Computed values

Task: estimate the DFT (r2SCAN) result for tetragonal Ca2CuFeO3Se (P4/nmm).
Answer: energy separation to the next valence band of the same spin 0.00 eV